Simulation summary

## BaSrLaRuO6 [R3]
DFT-r2SCAN results
largest local magnetic moment (spin contribution): 1.656 μ_B

## Li$_{4}$Cl$_{3}$Br(11$\bar{2}$0) surface [No. 166], thickness t = 3.7 Å
DFT-PBE results
valence band maximum below the vacuum level: 6.86 eV

## GeSiO4 [P-421m], (001) surface, 11.2 Å film
DFT-PBEsol results
average nearest-neighbor distance ⟨d$_{NN}$⟩: 1.797 Å
film thickness t from the outermost nuclear positions: 9.947 Å
minimum atomic pair distance r$_{min}$: 1.745 Å

## Ge$_{3}$Sn$_{3}$N$_{8}$ [No. 6]
DFT-r2SCAN results
formation energy: 0.08 eV/atom

## Hf$_{2}$NbN$_{3}$(0 0 1) surface [No. 71], thickness t = 4.7 Å
DFT-PBEsol results
DOS near E$_{F}$ (about ±0.2 eV): 0.663 states/eV per atom

## Pb2AlGa3O8 [P1]
DFT-PBEsol results
mean Al–neighbor distance (4 nearest neighbors): 1.771 Å

## AlAs(1 1 0) surface, thickness t = 8.0 Å
DFT-r2SCAN results
valence band maximum below the vacuum level: 5.66 eV
observed: AlAs (F-43m): ionisation energy 6 eV

## GeSi$_{9}$ [No. 8], neutral Si vacancy defect (site 5 of 9), 30-atom supercell
DFT-r2SCAN results
computed HOMO-LUMO gap: 0.000 eV